Simulation summary

PET-OMat-S (machine-learned potential) gives Be3CdZn2S6 (P3m1) a formation energy of -0.8 eV/atom.